Calculated properties

DFT (r2SCAN) predicts that Ag2 Cd1 Se4 Si1 (I-42m) has a unit cell dimension a of 5.833 Å, a lattice parameter c of 12.10 Å, a mass density of 5.425 g/cc and a mean nearest-neighbor separation of 2.430 Å.